Task: estimate the GGA-PBEsol result for a (010) slab of InGa3As4 (Cm, No. 8) (8.3 Å thick).
Answer: EA 3.78 eV

Task: estimate the PBE+D3(BJ) result for the (010) surface of orthorhombic ZnSiN2 (Pna21) (15.8 Å film).
Answer: EA 3.36 eV

Q: What does vdW-DF-cx give for a 2D slab of BiSbS3?
A: The EA is 5.19 eV.

Task: estimate the GGA-PBEsol result for a (11-20) slab of HfSiC2 (R3m, No. 160) (5.0 Å thick).
Answer: EA 3.64 eV

Task: estimate the GGA-PBE result for a (010) slab of In2GaAlAs4 (Cm, No. 8) (6.3 Å thick).
Answer: EA 4.58 eV

Q: What does WC give for a 2D slab of PbBrI (P3m1, No. 156) (layer count 2) (remark: doubtful)?
A: The EA is 4.11 eV.

Q: What does PBE+D3(BJ) give for a 2D slab of Sb4Se3Te3 (Pm, No. 6) (1-layer slab) (remark: doubtful)?
A: The EA is 4.64 eV.

Task: estimate the PBE0 result for a (100) slab of AlGaN2 (P-4m2, No. 115) (11.0 Å thick).
Answer: EA 2.70 eV

Q: What does DFT-LDA give for a (11-20) slab of SiGe (P3m1, No. 156) (8.0 Å thick hydrogen-passivated film)?
A: The EA is 3.59 eV.

Task: estimate the PBE0@PBE result for a 2D slab of In5GaTe3Se3 (Cm, No. 8) (layer count 2) (remark: doubtful).
Answer: EA 3.71 eV

Task: estimate the r2SCAN+D3(BJ) result for a (11-20) slab of wurtzite cadmium oxide (P63mc, No. 186) (7.3 Å thick).
Answer: EA 5.10 eV

Task: estimate the PBE+D3 result for a 2D slab of tetradymite-type Sb2SeTe2 (R-3m, No. 166) (layer count 2).
Answer: EA 4.34 eV

Task: estimate the HSE06@PBE result for a (110) slab of cubic lithium sulfide (6.0 Å thick).
Answer: EA 1.94 eV

Task: estimate the HSE06 hybrid DFT result for a 2D slab of GeSSe (P3m1, No. 156) (layer count 2) (remark: doubtful).
Answer: EA 5.83 eV

Task: estimate the HSE06 hybrid DFT result for a 2D slab of TiGaCl6 (R3, No. 146) (layer count 2).
Answer: EA 4.87 eV

Q: What does GGA-PBE give for the (001) surface of Ag2CO3 (P21/m) (14.8 Å film)?
A: The EA is 5.42 eV.

Task: estimate the r2SCAN+D3(BJ) result for a (110) slab of chalcopyrite copper aluminum disulfide (5.7 Å thick).
Answer: EA 4.55 eV

Q: What does GGA-PBE give for the (11-20) surface of wurtzite SnC (P63mc) (5.3 Å film, hydrogen-capped)?
A: The EA is 2.01 eV.

Q: What does PBE0@PBE give for a (111) slab of vacancy-ordered double perovskite rubidium hexabromostannate (Fm-3m, No. 225) (12.3 Å thick)?
A: The EA is 4.26 eV.

In the lab, HgTe (F-43m) shows an electron affinity of 5.5 eV.
Task: estimate the HSE06@PBE result for a (10-10) slab of HgTe (mercury telluride) (P3221, No. 154) (13.7 Å thick).
Answer: EA 3.92 eV

Task: estimate the RPBE result for a 2D slab of Sn2PtS4Se2.
Answer: EA 4.71 eV

Q: What does GGA-PBEsol give for a 2D slab of BiSb3Se2S2Te2?
A: The EA is 4.91 eV.

Task: estimate the HSE03 result for a (100) slab of HfTiO4 (hafnium titanate) (I-4m2, No. 119) (5.8 Å thick).
Answer: EA 3.67 eV

Task: estimate the revPBE+D3(BJ) result for a sheet of Sb2OS2 (P4/nmm) (1 layer).
Answer: EA 4.09 eV